Calculated properties

Within GGA-PBEsol, the Na2BaSiSe4 (100) surface (I-42m) (3.7 Å film) is found to have an ionisation energy of 5.5 eV. Within rVV10, Au8Sb (I4/mmm) is found to have a D(E) averaged from about 0.2 eV below to about 0.2 eV above EF of 0.329 states/eV per atom. A zinc-for-magnesium substitution in MgScCo4B4 (P4/mmm) (1 in 4) was studied in GGA-PBEsol, where its substitutional energy equals 0.7 eV. Within PBEsol+D3, the (100) surface of BeZn2Te3 (Imm2) (8.4 Å film) (remark: doubtful: it includes the strain energy of another functional's geometry) is found to have a γ_surf of 0.6 J/m2.